DFT results

zinc blende indium(III) arsenide, In-site Cr (Cr_In), charge state +1, 2 unpaired electrons; r2SCAN (remark: the host's gap nearly or wholly closes in this functional); on-site force constant of Cr (in any direction) 9.6 eV/Å²